Computed values

beta-trisilicon tetranitride (0001) surface, 4.4 Å thick film; MS2; electron affinity: 4.43 eV; vs measured: Si3N4 (amorphous): electron affinity 2.1 eV
SnSi5C6 (10-10) surface [P31m], 14.3 Å thick film; DFT (LDA); electron affinity: 4.21 eV
wolframite-type indium orthoniobate (001) surface, 7.7 Å thick film; DFT-PBEsol; electron affinity: 4.05 eV
indium(III) antimonide, slab model of the (110) surface, around 9 Å in thickness; DFT-r2SCAN; electron affinity: 3.77 eV
Ge4SSeTe2 [Pm], atomically thin sheet, 1L; DFT-r2SCAN (remark: doubtful); electron affinity: 3.71 eV
GaCuAsBr (11-20) surface [R3m], 4.1 Å thick film; PBE+D4; electron affinity: 3.53 eV
antifluorite dipotassium selenide (111) surface, 4.3 Å thick film; DFT (LDA); electron affinity: 1.59 eV
GaAlN2 [P3m1], (11-20) surface, 6.3 Å film; DFT-PBEsol; electron affinity: 3.64 eV